Simulation summary

Task: estimate the HSE06 result for the Mg_{Si}-C_{Si} associate in β-silicon nitride (charge -1, spin 1/2, about C1 symmetry, nucleus: Si with 4 N at 1.70 to 1.75 Å, 1.7 Å from the atom with the most spin).
Answer: net spin within the atom's Voronoi cell 0.009 electrons, spin-up minus spin-down s occupation in the atom's PAW sphere -0.003 electrons, spin-up minus spin-down p occupation in the atom's PAW sphere -0.004 electrons and Nd↑ − Nd↓ in the atom's PAW sphere 0.009 electrons